Computed values

compound	space group	case	method	remark	result
MnNiGe	P6_3/mmc	spins parallel	MVS	-	net spin moment 1.20 Bohr magnetons per atom
Mn2Ir2Co2GaSi	P-4m2	-	PBEsol	-	cell parameter a 4.106 Å; c-axis length 5.853 Å; crystallographic density D_x 11.95 g/cm³; ⟨d_NN⟩ 2.502 Å
iodine	I4/mmm	-	r2SCAN+rVV10	doubtful	average Fermi velocity 13.61 10⁵ m/s
Cs3AgH4	Imm2	-	HLE16	-	calculated bandgap 3.40 eV